Calculated properties

crystal, symmetry, system, functional, remark, result
Pb2CGe, "P-4m2, #115", -, LAK, -, DOS within ~0.2 eV of E_F 0.333 states/eV per atom; Fermi-surface average of v_F 4.238 10⁵ m/s
CoAgGa2, Amm2, -, DFT (r2SCAN), -, DOS within ~0.2 eV of E_F 0.445 states/eV per atom; Fermi-surface average of v_F 5.692 10⁵ m/s
TiGa2AlP4, Pm, -, DFT (PBE), -, DOS within ~0.2 eV of E_F 0.424 states/eV per atom; electron spin polarization in an energy window around E_F 40.37 %; largest on-site spin moment 0.422 μ_B
HfTiC2, R-3m, -, DFT (PBE), -, "DOS within ~0.2 eV of E_F 0.149 states/eV per atom; isotropically averaged Drude plasma energy 3.553 eV; free-carrier plasma energy in the ab plane 3.511 eV; Drude plasma energy ħω_p along the c axis 3.635 eV; bulk resistivity × MFP, directional mean 25.29 10⁻¹⁶ Ω m²; basal-plane ρλ 26.33 10⁻¹⁶ Ω m²"
NbWIr6, P-6m2, -, WC, -, DOS within ~0.2 eV of E_F 0.446 states/eV per atom
Mn3Ni3GeP2, "P-6, #174", -, DFT (PBEsol), -, DOS within ~0.2 eV of E_F 0.605 states/eV per atom; electron spin polarization in an energy window around E_F -65.69 %; largest on-site spin moment 2.622 μ_B
AuAlTe2, "P3m1, #156", -1.2% biaxial strain in the (0001) plane, DFT (PBEsol), -, "DOS within ~0.2 eV of E_F 0.290 states/eV per atom; Fermi-surface average of v_F 3.270 10⁵ m/s; energy relative to the unstrained structure 2.159 meV/atom; average in-plane normal stress (+ tensile, − compressive) -0.941 GPa"
RuNi3Ge3Si, "Pm, #6", -, DFT (PBE), -, DOS within ~0.2 eV of E_F 0.293 states/eV per atom
IrCu2Al3, "Cmmm, #65", -, DFT (r2SCAN), -, DOS within ~0.2 eV of E_F 0.228 states/eV per atom
Hf4ZrC2N3, "Imm2, #44", -0.5% biaxial strain in the (001) plane, vdW-DF-cx, -, DOS within ~0.2 eV of E_F 0.269 states/eV per atom
Nb2AlC MAX phase, "P6_3/mmc, #194", -, DFT (PBEsol), -, DOS within ~0.2 eV of E_F 0.392 states/eV per atom
InAlNSb, "R3m, #160", -2% biaxial strain in the (0001) plane, DFT (r2SCAN), -, DOS within ~0.2 eV of E_F 0.259 states/eV per atom
ZrTaC, "R3m, #160", -, DFT (PBE), -, DOS within ~0.2 eV of E_F 0.624 states/eV per atom; Fermi-surface average of v_F 4.073 10⁵ m/s
AgNiAsBr, "R3m, #160", at 4.5 GPa, DFT (PBEsol), -, DOS within ~0.2 eV of E_F 0.609 states/eV per atom; Fermi-surface average of v_F 3.498 10⁵ m/s
KBiZr2Se6, "P4/mmm, #123", -, DFT-LDA, doubtful, DOS within ~0.2 eV of E_F 0.179 states/eV per atom
BeAu2SiC2, "P-6m2, #187", -, DFT-LDA, -, DOS within ~0.2 eV of E_F 0.365 states/eV per atom
WNbS2Se2, "P3m1, #156", -, PW91, -, DOS within ~0.2 eV of E_F 0.468 states/eV per atom
Pt2PdNiSi4, "Pm, #6", at 15 GPa, DFT (PBE), -, DOS within ~0.2 eV of E_F 0.268 states/eV per atom
Sn2HgSeTe2, "P-3m1, #164", -1.5% biaxial strain in the (0001) plane, WC, -, DOS within ~0.2 eV of E_F 0.445 states/eV per atom
TiTaNbN3, Imm2, "+3.6% biaxial strain in the (010) plane, other dimensions held", DFT (PBEsol), -, "DOS within ~0.2 eV of E_F 0.413 states/eV per atom; energy relative to the unstrained structure 56.77 meV/atom; average in-plane normal stress (+ tensile, − compressive) 22.08 GPa"
GaAlNAs, P3m1, -, DFT (PBEsol), -, DOS within ~0.2 eV of E_F 0.146 states/eV per atom; Fermi-surface average of v_F 4.367 10⁵ m/s
ordered NiSi0.25Ge0.75, "Pm, #6", -1% biaxial strain in the (001) plane, DFT (PBE), -, "DOS within ~0.2 eV of E_F 0.331 states/eV per atom; energy relative to the unstrained structure 2.004 meV/atom; average in-plane normal stress (+ tensile, − compressive) -2.356 GPa"
HfPd2Te4Se2, "P3m1, #156", +1.6% biaxial strain in the (0001) plane, DFT-LDA, -, DOS within ~0.2 eV of E_F 0.478 states/eV per atom
BaNi2As2, "C2/m, #12", -, DFT-LDA, -, DOS within ~0.2 eV of E_F 0.691 states/eV per atom